Q: What does PBEsol on HSE06 geometries give for iridium in an interstitial position (Ir_i) in 4H-SiC (4H polytype, charge 0, spin 1/2, about C1 symmetry, nucleus: C with 4 Si at 1.88 to 1.90 Å, 3.01 Å from the atom with the most spin)?
A: The isotropic HFCC for ¹³C is 21.8 MHz, the axial component b of the carbon-13 hyperfine tensor (A∥ = a + 2b) is 2.69 MHz and the spin-up minus spin-down electron count in the atom's Voronoi cell is 0.029 electrons.

Q: What does PBEsol on HSE06 geometries give for a silicon-vacancy complex (Si_C–V_C) in diamond (C) (charge 0, spin 1, about D3d symmetry, nucleus: C with 3 C at 1.52 to 1.54 Å and 1 Si at 1.99 Å, with the most spin, mean of 6 alike)?
A: The isotropic HFCC for ¹³C is 28.4 MHz, the axial component b of the carbon-13 hyperfine tensor (A∥ = a + 2b) is 9.92 MHz and the spin-up minus spin-down electron count in the atom's Voronoi cell is 0.175 electrons.